KVN2 [No. 227] was studied in HSE06 hybrid DFT (remark: doubtful: two programs disagree under PBEsol), where its formation enthalpy equals -0.8 eV atom⁻¹.
Mn4NbGa3 [I4/mmm] was studied in MS1 (remark: doubtful: it includes the strain energy of another functional's geometry), where its formation enthalpy equals -0.2 eV atom⁻¹.
SrPbMo2O8 [No. 82] was studied in HSE06 hybrid DFT, where its formation enthalpy equals -2.2 eV atom⁻¹.
LaCu5 [No. 216] was studied in r2SCAN meta-GGA, where its formation enthalpy equals -0.1 eV atom⁻¹. Experimentally, LaCu5 (P6/mmm) has a formation enthalpy of -75.7 kJ/mol (298 K).